Within r²SCANh, Mg11PtW12O48 (P2) is found to have a total magnetic moment per atom of 0.00 μB per atom.
Within r2SCAN, Sr3Pd4H11 (Fmm2) is found to have a total magnetic moment per atom of 0.00 μB per atom.
LaPdGe (I41md) was studied in r2SCAN, where its total magnetic moment per atom equals 0.00 μB per atom.
Within r²SCAN+U, Ba2NiPtO6 (P-3) is found to have a total magnetic moment per atom of 0.00 μB per atom.
LaY2Al5O12 (I41/acd) was studied in r2SCAN, where its total magnetic moment per atom equals 0.00 μB per atom.
HfCoSn (F-43m) was studied in r2SCAN, where its total magnetic moment per atom equals 0.00 μB per atom.
Zn16S15 (I-43m) was studied in r2SCAN, where its total magnetic moment per atom equals 0.00 μB per atom.
Zn3W3O8 (R3m) was studied in r2SCAN, where its total magnetic moment per atom equals 0.00 μB per atom.